First-principles data

When a single Ni adatom on θ-TaN(0001), with a full layer of NH in the places of the next N is calculated with rev-vdW-DF2 (remark: the same calculation in r2SCAN+rVV10 missed its lab check on metal adatoms; the program warned about an electronic state; an idealized termination), the Eb of the adatom relative to the free atom (negative = bound) is -2.631 eV.

We ran GGA-PBEsol on a Cu monomer on a pseudomorphic Co monolayer supported on Cu(100) (remark: the same calculation in r2SCAN+rVV10 missed its lab check on metal adatoms; the added element's arrangement is assumed) and found that its Eb of the adatom relative to the free atom (negative = bound) is -3.852 eV.